According to DFT (r2SCAN), substitutional Bi on the Si site in sinoite (disilicon dinitride oxide) (lowest-energy configuration for each charge state) (remark: the supercell may bias an open shell's anisotropy; not checked against measurements) has a lowest eigenvalue of the elastic dipole tensor in charge state 0 (positive for lattice expansion) of 6.6 eV, a P_2 (q = 0), elastic dipole tensor eigenvalue with P_1 ≤ P_2 ≤ P_3 (positive for expansion) of 9.9 eV and an elastic dipole tensor, max. principal value (q = 0, > 0 for expansion) of 21.5 eV.